Calculated properties

Compound; Symmetry; Case; Functional; Result
ZrNbCN; P4/mmm; B dopant on a C site (B_C), at a (001) biaxial strain of +3.6% (ordered structure's axes), site fraction 1/8; SevenNet-0 (machine-learned potential); substitutional energy -0.23 eV
Mg4H2O5; P-3m1; -; PBE+D3(BJ); "lattice parameter a 3.021 Å; unit-cell parameter c 11.89 Å; density 3.166 g/cm³; avg. NN distance r_NN 1.688 Å; mean spacing of neighbouring layers 11.89 Å"